Calculated properties

| formula | space group | case | functional | remark | result |
|---|---|---|---|---|---|
| columbium | Im-3m, #229 | B_i at the pure screw dislocation, b = (1/2)⟨111⟩,, 1/2⟨111⟩ dislocation, line along ⟨111⟩, one defect every 8.5 Å along the dislocation | DFT-PBEsol | the same calculation in r2SCAN missed its lab check in other metals | binding energy to the dislocation (positive = attractive) 0.58 eV |
| Co diffusion along the symmetric tilt grain boundary of hcp Ru with boundary plane (11-22) and tilt axis [1-100] | - | - | DFT-r2SCAN | this method missed its lab check | energy of substitutional Co relative to the lowest-energy Co configuration there 0.00 eV; energy of the Co_Ru–v_Ru pair above the most favourable Co configuration there 2.28 eV; Co interstitial(cy) energy relative to the Co ground-state configuration there 2.57 eV |